Simulation summary

r2SCAN+rVV10 shifted to the HSE06 gap predicts that UB2O6 (C2/c) has a threshold energy for direct absorption of 1 per micrometer of 4.86 eV, a calculated blueshift of the absorption onset from the bandgap of 0.08 eV, a threshold energy for direct absorption of 10 per micrometer of 5.37 eV, an absorption coefficient at 589 nm from direct transitions of 0.00 per μm and a maximum theoretical PV efficiency for a 0.5-micrometer-thick absorber (direct absorption only) of 0.0 %.

r2SCAN shifted to the HSE06 gap gives NH4CsF2 (#62) a threshold energy for direct absorption of 1 per micrometer of 8.02 eV, a calculated blueshift of the absorption onset from the bandgap of 0.30 eV, a threshold energy for direct absorption of 10 per micrometer of 8.81 eV, an absorption coefficient at 589 nm from direct transitions of 0.00 per μm and a maximum theoretical PV efficiency for a 0.5-micrometer-thick absorber (direct absorption only) of 0.0 %.

r2SCAN+rVV10 shifted to the HSE06 gap predicts that C2H8Cl5Hg2N (P21/c) has a threshold energy for direct absorption of 1 per micrometer of 4.12 eV, a calculated blueshift of the absorption onset from the bandgap of 0.34 eV, a threshold energy for direct absorption of 10 per micrometer of 4.81 eV, an absorption coefficient at 589 nm from direct transitions of 0.00 per μm and a maximum theoretical PV efficiency for a 0.5-micrometer-thick absorber (direct absorption only) of 0.0 %.

r2SCAN shifted to the HSE06 gap gives KNbMoO6 (P3) a threshold energy for direct absorption of 1 per micrometer of 4.75 eV, a calculated blueshift of the absorption onset from the bandgap of 0.03 eV, a threshold energy for direct absorption of 10 per micrometer of 4.80 eV, an absorption coefficient at 589 nm from direct transitions of 0.00 per μm and a maximum theoretical PV efficiency for a 0.5-micrometer-thick absorber (direct absorption only) of 0.0 %.